Simulation summary

[Ba(C5H7O2)(OH)(H2O)7] (solvent: water), distorted bicapped square antiprismatic, singlet, ligand bound by 2 carbonyl O; ligand, in any protonation state: acetylacetonate by B3LYP-D4/C-PCM with no outer waters => highest harmonic frequency 3828 cm⁻¹